First-principles data

HSE06 hybrid DFT gives NbCu3BaO5 (P-1, No. 2) a volume per atom of 14.3 A^3/atom.

r2SCAN meta-GGA gives Ba2AgAu6 (C2) a volume per atom of 24.6 A^3/atom.

r2SCAN meta-GGA predicts that Na8GeO3N2 (P1) has a volume per atom of 15.1 A^3/atom.

r2SCAN meta-GGA predicts that Be4Si3CN8 (P1, No. 1) has a volume per atom of 7.8 A^3/atom.